Relaxed structures from a DFT study of interstitial Au at the 90° Shockley partial in Si (Fd-3m)

They can include metastable forms and reference structures, such as a clean host or a free molecule. Learned potentials proposed many of the starting structures, and made any amorphous part.

The defect in the dipole's cell (AuSi576, net moment 1 μB), relaxed in r2SCAN:
577
Lattice="18.8602 -18.9094 0.0129 21.0645 18.9094 -0.0214 0 0 15.3992" pbc="T T T"
Si 19.65 -16.155 0.019
Si 21.836 -15.359 0.02
Si 15.097 -12.976 0.008
Si 21.737 -13.005 0.014
Si 17.314 -12.191 0.013
Si 23.919 -12.186 0.012
Si 10.556 -9.855 0.013
Si 23.877 -9.852 0.008
Si 17.27 -9.828 0.01
Si 19.492 -9.051 0.01
Si 19.511 -6.691 0.01
Si 28.28 -6.069 0.014
Si 8.258 -5.888 0.01
Si 15.068 -5.89 0.004
Si 21.736 -5.909 0.007
Si 28.279 -3.77 0.008
Si 34.772 -3.586 0.017
Si 15.161 -3.526 0.003
Si 21.828 -3.55 0.005
Si 3.68 -2.764 0.022
Si 17.433 -2.752 0.005
Si 24.055 -2.763 -0.003
Si 17.731 -0.403 0.013
Si 1.097 0.393 0.033
Si 19.969 0.399 -0.004
Si 20.263 2.748 0.007
Si 34.057 2.742 0.009
Si 7.348 2.786 0.002
Si 13.749 2.895 0.018
Si 29.386 3.434 0.027
Si 22.518 3.536 0.008
Si 15.956 3.612 0.009
Si 29.383 5.829 0.013
Si 16.017 5.949 0.012
Si 22.624 5.895 0.005
Si 18.227 6.717 0.006
Si 24.874 6.66 0.01
Si 31.633 6.659 0.001
Si 24.898 9.03 0.005
Si 11.643 9.064 -0.006
Si 18.245 9.065 0.01
Si 20.456 9.849 0.002
Si 27.133 9.816 0.013
Si 13.839 9.854 0.032
Si 20.418 12.206 0.002
Si 27.104 12.193 0.002
Si 16 12.978 0.008
Si 22.63 12.989 -0.002
Si 22.535 15.349 -0.003
Si 18.096 16.136 -0.004
Si 30.42 -2.916 0.104
Si 3.359 -0.403 0.084
Si 7.635 0.424 0.073
Si 13.805 12.196 0.067
Si 29.799 -0.674 0.153
Si 13.348 0.614 0.264
Si 31.632 0.676 0.962
Si 11.137 0.616 1.256
Si 11.716 -3.425 1.807
Si 27.562 -0.633 1.83
Si 33.518 -0.437 1.802
Si 10.583 2.867 1.761
Si 16.339 -16.134 1.938
Si 18.54 -15.344 1.945
Si 18.431 -12.988 1.94
Si 25.03 -12.964 1.924
Si 13.963 -12.189 1.936
Si 20.635 -12.206 1.938
Si 20.589 -9.853 1.934
Si 13.924 -9.817 1.928
Si 27.188 -9.821 1.91
Si 22.793 -9.067 1.936
Si 29.41 -9.096 1.935
Si 9.434 -9.044 1.942
Si 16.156 -9.034 1.939
Si 29.395 -6.776 1.943
Si 16.173 -6.667 1.941
Si 22.801 -6.723 1.934
Si 9.434 -6.64 1.93
Si 25.009 -5.963 1.926
Si 18.415 -5.897 1.938
Si 11.685 -5.824 1.869
Si 25.061 -3.624 1.925
Si 18.51 -3.536 1.941
Si 27.274 -2.938 1.933
Si 20.758 -2.752 1.932
Si 33.672 -2.784 1.932
Si 14.052 -2.7 1.909
Si 21.029 -0.401 1.92
Si 23.295 0.382 1.875
Si 37.733 0.416 1.921
Si 23.629 2.727 1.921
Si 30.659 2.685 1.91
Si 4.085 2.756 1.936
Si 16.969 2.76 1.937
Si 19.196 3.549 1.934
Si 25.934 3.457 1.92
Si 32.887 3.547 1.935
Si 6.236 3.603 1.907
Si 12.717 3.731 1.922
Si 26.005 5.84 1.921
Si 19.3 5.905 1.931
Si 32.804 5.912 1.929
Si 12.739 6.038 1.932
Si 21.527 6.693 1.928
Si 8.349 6.765 1.865
Si 14.95 6.751 1.935
Si 28.275 9.011 1.935
Si 14.947 9.081 1.945
Si 21.557 9.054 1.928
Si 23.784 9.835 1.926
Si 17.147 9.861 1.932
Si 17.106 12.207 1.933
Si 23.755 12.202 1.925
Si 19.303 12.994 1.927
Si 25.979 12.999 1.926
Si 19.204 15.345 1.922
Si 21.395 16.142 1.92
Si 21.098 18.503 1.932
Si 31.561 -5.907 2.006
Si 4.833 -3.543 1.951
Si 7.056 -2.711 1.957
Si 14.527 -0.372 2.01
Si 4.489 0.409 2.004
Si 16.743 0.405 1.962
Si 28.268 6.605 1.954
Si 31.484 -3.547 2.089
Si 6.799 -0.344 2.109
Au 29.793 0.165 2.485
Si 11.234 -0.343 3.462
Si 9.475 3.681 3.697
Si 26.087 -9.078 3.842
Si 12.781 -9.027 3.847
Si 12.79 -6.629 3.826
Si 10.655 -2.65 3.754
Si 24.304 -0.426 3.814
Si 36.647 -0.393 3.83
Si 26.554 0.283 3.758
Si 34.389 0.424 3.8
Si 27.035 2.619 3.848
Si 13.689 2.784 3.827
Si 22.53 3.532 3.843
Si 36.264 3.566 3.849
Si 22.635 5.896 3.846
Si 9.456 6.005 3.766
Si 24.887 6.664 3.839
Si 24.916 9.044 3.843
Si 27.155 9.845 3.849
Si 20.409 12.194 3.85
Si 27.147 12.241 3.845
Si 22.619 12.979 3.847
Si 22.516 15.337 3.844
Si 18.091 16.156 3.841
Si 19.659 -16.147 3.872
Si 21.844 -15.346 3.872
Si 15.096 -12.981 3.863
Si 21.741 -12.996 3.864
Si 17.313 -12.198 3.867
Si 23.932 -12.201 3.859
Si 10.55 -9.868 3.865
Si 23.888 -9.86 3.858
Si 17.271 -9.836 3.862
Si 19.492 -9.058 3.861
Si 26.08 -6.753 3.854
Si 19.513 -6.699 3.86
Si 28.297 -6.047 3.865
Si 15.051 -5.866 3.865
Si 21.733 -5.913 3.859
Si 8.32 -5.809 3.863
Si 28.294 -3.743 3.879
Si 21.828 -3.557 3.855
Si 34.776 -3.569 3.863
Si 15.12 -3.49 3.871
Si 8.307 -3.393 3.855
Si 3.654 -2.772 3.866
Si 24.051 -2.778 3.853
Si 17.412 -2.74 3.868
Si 3.344 -0.41 3.873
Si 17.714 -0.39 3.925
Si 1.116 0.404 3.855
Si 13.43 0.426 3.901
Si 19.983 0.397 3.876
Si 20.274 2.748 3.856
Si 34.046 2.774 3.86
Si 7.302 2.888 3.858
Si 29.406 3.277 3.894
Si 15.904 3.561 3.857
Si 29.398 5.735 3.871
Si 15.994 5.914 3.858
Si 31.623 6.641 3.855
Si 18.209 6.695 3.853
Si 11.648 6.77 3.854
Si 18.234 9.047 3.851
Si 11.64 9.089 3.863
Si 20.445 9.838 3.852
Si 13.845 9.851 3.866
Si 13.815 12.184 3.887
Si 16 12.991 3.855
Si 30.405 -2.818 4.074
Si 7.709 0.598 4.126
Si 29.803 -0.607 4.732
Si 9.912 0.606 5.126
Si 27.613 -0.651 5.615
Si 10.453 2.849 5.629
Si 11.704 -3.436 5.739
Si 33.416 -0.421 5.743
Si 37.751 0.41 5.746
Si 25.905 3.484 5.748
Si 8.361 6.743 5.716
Si 16.332 -16.143 5.801
Si 18.534 -15.351 5.802
Si 18.428 -12.994 5.795
Si 25.029 -12.95 5.798
Si 13.953 -12.198 5.786
Si 20.634 -12.209 5.792
Si 20.588 -9.856 5.789
Si 13.919 -9.824 5.772
Si 27.194 -9.834 5.762
Si 9.43 -9.05 5.788
Si 22.793 -9.07 5.783
Si 29.4 -9.071 5.797
Si 16.153 -9.043 5.784
Si 29.393 -6.751 5.807
Si 16.176 -6.677 5.78
Si 22.802 -6.727 5.785
Si 9.43 -6.65 5.786
Si 25.009 -5.964 5.781
Si 31.595 -5.996 5.845
Si 18.418 -5.904 5.783
Si 11.677 -5.832 5.763
Si 4.816 -3.56 5.781
Si 25.048 -3.634 5.788
Si 18.519 -3.545 5.782
Si 27.249 -2.932 5.791
Si 20.767 -2.754 5.781
Si 33.69 -2.783 5.791
Si 7.024 -2.714 5.772
Si 14.011 -2.694 5.819
Si 21.06 -0.404 5.788
Si 4.324 0.402 5.827
Si 16.583 0.412 5.847
Si 23.303 0.389 5.761
Si 23.616 2.737 5.77
Si 4.088 2.767 5.785
Si 16.956 2.755 5.784
Si 19.191 3.542 5.776
Si 32.875 3.528 5.801
Si 6.244 3.624 5.802
Si 12.665 3.584 5.755
Si 12.709 5.929 5.763
Si 19.297 5.902 5.776
Si 25.993 5.857 5.763
Si 32.796 5.895 5.78
Si 28.256 6.615 5.768
Si 14.915 6.712 5.779
Si 21.528 6.684 5.771
Si 21.555 9.046 5.773
Si 28.269 9.015 5.767
Si 14.929 9.057 5.789
Si 17.138 9.834 5.773
Si 23.784 9.822 5.77
Si 17.106 12.179 5.768
Si 23.749 12.189 5.769
Si 19.299 12.99 5.772
Si 25.97 12.985 5.767
Si 19.203 15.345 5.767
Si 21.398 16.142 5.769
Si 21.137 18.509 5.764
Si 31.564 -3.675 5.898
Si 6.531 -0.379 5.886
Si 14.262 -0.333 5.947
Si 30.663 2.663 5.876
Si 31.241 0.373 6.238
Si 9.817 -0.377 7.309
Si 10.403 -2.685 7.597
Si 26.713 0.323 7.585
Si 34.516 0.368 7.64
Si 9.472 3.673 7.587
Si 9.448 5.994 7.642
Si 19.66 -16.151 7.726
Si 21.845 -15.35 7.724
Si 15.081 -12.993 7.717
Si 21.749 -12.993 7.717
Si 17.301 -12.201 7.719
Si 23.932 -12.165 7.714
Si 10.549 -9.865 7.716
Si 17.263 -9.836 7.714
Si 23.901 -9.825 7.71
Si 12.784 -9.051 7.698
Si 19.487 -9.054 7.713
Si 26.107 -9.044 7.688
Si 12.81 -6.666 7.675
Si 19.511 -6.693 7.713
Si 26.122 -6.705 7.703
Si 8.256 -5.889 7.708
Si 15.064 -5.894 7.706
Si 21.736 -5.907 7.71
Si 28.337 -5.941 7.727
Si 28.378 -3.598 7.735
Si 34.8 -3.625 7.691
Si 8.181 -3.516 7.698
Si 15.159 -3.528 7.704
Si 21.831 -3.547 7.714
Si 3.676 -2.766 7.721
Si 17.43 -2.753 7.705
Si 24.061 -2.762 7.708
Si 17.735 -0.403 7.712
Si 24.409 -0.417 7.659
Si 36.73 -0.407 7.677
Si 1.104 0.395 7.75
Si 19.976 0.399 7.694
Si 20.266 2.748 7.703
Si 27.024 2.679 7.666
Si 34.03 2.709 7.723
Si 7.349 2.785 7.701
Si 13.75 2.894 7.715
Si 29.338 3.425 7.716
Si 22.521 3.534 7.696
Si 15.956 3.615 7.705
Si 36.24 3.552 7.71
Si 29.366 5.82 7.706
Si 22.626 5.893 7.698
Si 16.016 5.953 7.705
Si 31.612 6.644 7.7
Si 11.651 6.737 7.683
Si 18.228 6.72 7.701
Si 24.877 6.653 7.693
Si 24.899 9.025 7.696
Si 11.645 9.059 7.692
Si 18.243 9.068 7.703
Si 13.848 9.829 7.725
Si 20.455 9.848 7.698
Si 27.134 9.807 7.696
Si 20.415 12.204 7.698
Si 27.103 12.188 7.692
Si 16.014 12.95 7.694
Si 22.628 12.986 7.696
Si 22.529 15.345 7.696
Si 18.1 16.137 7.695
Si 3.363 -0.405 7.791
Si 7.636 0.423 7.772
Si 13.822 12.16 7.757
Si 30.59 -2.843 7.856
Si 13.347 0.613 7.961
Si 31.163 -0.609 8.397
Si 11.136 0.615 8.954
Si 33.351 -0.603 9.416
Si 11.714 -3.424 9.505
Si 10.585 2.865 9.46
Si 16.337 -16.147 9.645
Si 18.538 -15.347 9.647
Si 18.431 -12.99 9.64
Si 25.033 -12.965 9.624
Si 13.903 -12.254 9.638
Si 20.638 -12.2 9.637
Si 13.893 -9.861 9.629
Si 20.598 -9.844 9.633
Si 27.188 -9.826 9.608
Si 16.132 -9.062 9.639
Si 29.406 -9.103 9.628
Si 9.43 -9.041 9.64
Si 22.805 -9.047 9.635
Si 29.396 -6.784 9.636
Si 16.159 -6.686 9.641
Si 22.826 -6.697 9.632
Si 9.432 -6.638 9.629
Si 18.404 -5.907 9.637
Si 25.041 -5.916 9.626
Si 11.682 -5.823 9.568
Si 25.123 -3.565 9.629
Si 4.832 -3.548 9.647
Si 18.502 -3.543 9.641
Si 33.743 -2.898 9.642
Si 20.749 -2.753 9.632
Si 14.049 -2.699 9.607
Si 21.027 -0.4 9.622
Si 27.598 -0.444 9.606
Si 23.295 0.387 9.58
Si 37.708 0.4 9.632
Si 23.619 2.735 9.619
Si 4.092 2.755 9.635
Si 16.97 2.765 9.635
Si 32.741 3.386 9.633
Si 25.916 3.478 9.615
Si 6.24 3.603 9.606
Si 19.2 3.552 9.632
Si 12.718 3.727 9.62
Si 32.727 5.802 9.621
Si 19.3 5.909 9.628
Si 25.993 5.856 9.62
Si 12.742 6.032 9.628
Si 28.251 6.631 9.641
Si 14.953 6.744 9.635
Si 21.529 6.692 9.624
Si 8.349 6.762 9.563
Si 28.266 9.027 9.627
Si 14.953 9.072 9.647
Si 21.556 9.052 9.625
Si 23.786 9.829 9.622
Si 17.151 9.855 9.633
Si 17.109 12.199 9.635
Si 23.755 12.197 9.623
Si 19.304 12.989 9.627
Si 25.979 12.993 9.621
Si 19.201 15.34 9.624
Si 21.391 16.137 9.622
Si 21.084 18.498 9.636
Si 31.586 -6.012 9.719
Si 27.341 -2.799 9.656
Si 7.054 -2.713 9.656
Si 14.526 -0.371 9.707
Si 4.497 0.408 9.704
Si 16.741 0.409 9.657
Si 30.386 2.652 9.704
Si 31.567 -3.689 9.78
Si 6.804 -0.346 9.809
Si 29.799 0.353 9.996
Si 11.235 -0.342 11.161
Si 34.246 0.339 11.439
Si 9.476 3.676 11.395
Si 26.089 -9.076 11.538
Si 12.776 -9.029 11.544
Si 26.085 -6.748 11.549
Si 12.788 -6.63 11.523
Si 21.829 -3.554 11.55
Si 24.053 -2.766 11.545
Si 10.654 -2.648 11.453
Si 24.288 -0.412 11.532
Si 36.566 -0.415 11.51
Si 26.518 0.344 11.511
Si 1.122 0.401 11.545
Si 33.998 2.709 11.534
Si 13.691 2.784 11.528
Si 22.53 3.538 11.549
Si 36.224 3.533 11.535
Si 22.633 5.901 11.549
Si 9.456 5.999 11.463
Si 24.884 6.669 11.548
Si 11.649 6.761 11.549
Si 24.913 9.047 11.547
Si 27.151 9.852 11.55
Si 27.145 12.244 11.545
Si 22.62 12.975 11.547
Si 22.516 15.332 11.544
Si 19.667 -16.149 11.566
Si 21.849 -15.346 11.568
Si 15.073 -13.009 11.556
Si 21.743 -12.996 11.561
Si 17.296 -12.213 11.56
Si 23.934 -12.199 11.557
Si 10.549 -9.869 11.56
Si 23.891 -9.857 11.554
Si 17.263 -9.849 11.557
Si 19.486 -9.062 11.557
Si 19.512 -6.703 11.555
Si 28.301 -6.046 11.554
Si 15.048 -5.868 11.563
Si 21.734 -5.909 11.553
Si 8.319 -5.807 11.562
Si 28.315 -3.736 11.562
Si 34.796 -3.605 11.601
Si 15.117 -3.491 11.569
Si 8.307 -3.393 11.554
Si 3.655 -2.778 11.564
Si 17.406 -2.739 11.566
Si 3.349 -0.415 11.568
Si 17.705 -0.388 11.62
Si 13.431 0.427 11.6
Si 19.97 0.401 11.571
Si 26.989 2.68 11.576
Si 20.274 2.751 11.557
Si 7.304 2.885 11.557
Si 29.314 3.443 11.637
Si 15.906 3.561 11.558
Si 29.357 5.834 11.594
Si 15.995 5.915 11.562
Si 31.613 6.638 11.551
Si 18.211 6.697 11.555
Si 18.233 9.049 11.557
Si 11.642 9.076 11.553
Si 13.853 9.821 11.58
Si 20.446 9.835 11.553
Si 13.829 12.144 11.614
Si 20.409 12.191 11.551
Si 16.008 12.963 11.573
Si 18.095 16.145 11.552
Si 30.446 -2.852 11.697
Si 7.712 0.595 11.826
Si 29.9 -0.593 12.195
Si 9.914 0.606 12.827
Si 27.711 -0.632 13.282
Si 10.453 2.85 13.33
Si 11.705 -3.433 13.438
Si 37.736 0.404 13.4
Si 8.36 6.736 13.412
Si 21.129 18.507 13.441
Si 16.331 -16.147 13.477
Si 18.534 -15.354 13.486
Si 18.426 -12.996 13.486
Si 25.026 -12.955 13.495
Si 13.952 -12.199 13.479
Si 20.632 -12.21 13.486
Si 20.587 -9.855 13.483
Si 13.918 -9.825 13.467
Si 27.191 -9.844 13.456
Si 22.793 -9.068 13.478
Si 29.401 -9.092 13.485
Si 9.431 -9.045 13.486
Si 16.153 -9.045 13.479
Si 29.387 -6.777 13.49
Si 16.175 -6.678 13.476
Si 22.803 -6.721 13.478
Si 9.432 -6.646 13.484
Si 25.011 -5.954 13.471
Si 31.58 -5.991 13.542
Si 18.417 -5.905 13.479
Si 11.678 -5.829 13.461
Si 4.817 -3.56 13.482
Si 25.061 -3.616 13.473
Si 18.517 -3.546 13.476
Si 27.272 -2.924 13.47
Si 20.763 -2.754 13.475
Si 33.668 -2.783 13.505
Si 7.026 -2.715 13.471
Si 14.01 -2.692 13.518
Si 21.038 -0.403 13.483
Si 33.401 -0.424 13.489
Si 4.325 0.4 13.522
Si 16.58 0.413 13.547
Si 23.269 0.398 13.463
Si 23.61 2.743 13.484
Si 30.626 2.727 13.528
Si 4.088 2.764 13.483
Si 16.956 2.755 13.486
Si 19.192 3.543 13.479
Si 25.899 3.499 13.497
Si 32.871 3.52 13.484
Si 6.244 3.621 13.5
Si 12.665 3.585 13.456
Si 12.709 5.93 13.464
Si 19.297 5.903 13.479
Si 25.987 5.872 13.484
Si 32.795 5.891 13.472
Si 14.917 6.708 13.488
Si 21.528 6.685 13.476
Si 28.24 6.659 13.502
Si 21.556 9.046 13.476
Si 28.262 9.044 13.482
Si 14.931 9.052 13.507
Si 17.138 9.833 13.486
Si 23.784 9.824 13.474
Si 17.107 12.179 13.49
Si 23.75 12.19 13.471
Si 19.301 12.986 13.476
Si 25.971 12.984 13.47
Si 19.208 15.341 13.474
Si 21.401 16.141 13.47
Si 31.528 -3.664 13.582
Si 6.533 -0.38 13.584
Si 14.26 -0.331 13.647
Si 31.203 0.445 13.898
Si 9.817 -0.376 15.011
Si 10.405 -2.684 15.297
Si 24.39 -0.415 15.337
Si 26.704 0.288 15.264
Si 34.595 0.408 15.327
Si 9.471 3.674 15.288
Si 9.447 5.997 15.342
Si 26.08 -9.089 15.383
Si 12.792 -9.042 15.394
Si 26.067 -6.766 15.396
Si 12.813 -6.66 15.372
Si 8.183 -3.515 15.399
Si 36.781 -0.41 15.353
Si 27.06 2.652 15.387
Si 36.266 3.57 15.385
Si 11.651 6.742 15.384
